DFT results

Crystal & Symmetry & Case & Theory & Result \\
\hline
indium selenide (InSe) & R3m & - & PBE+D3 & softest optical mode frequency at q = 0 (negative if unstable) 40.73 cm^-1 \\
cubic CsLiMoO4 & - & - & RPBE & atomic volume 23.4 Å3/atom \\
calcium aluminum hafnium oxide (CaAl2HfO6) & Imm2 & +1.2% uniaxial strain along [100] & HSE06@PBE & calculated Eg 6.05 eV \\
AuAlTeSe & Pmm2 & at 2 GPa & PBE0 & calculated Eg 0.30 eV \\
chalcopyrite ZnSnP2 & I-42d & - & RPBE & electron effective mass 0.08 m0 \\
Ti-Mo compound TiMo & Cmmm & - & GGA-PBE & atomic volume 16.0 Å3/atom \\
PtCo3Ge2Si2 & Amm2 & - & MACE-MPA-0 (machine-learned potential) & G_Hill 51.60 GPa; polycrystalline Young's modulus (Hill) 139.1 GPa; Hill-averaged Poisson ratio 0.347; longitudinal wave velocity of the polycrystalline aggregate 4.879 km/s; S-wave velocity of the polycrystalline material 2.360 km/s; Debye characteristic temperature from elastic data 337.2 K \\
SnZnSeTe & P3m1 & - & GGA-PBEsol & directional harmonic mean hole mass ⟨1/mh*⟩⁻¹ 0.316 m0 \\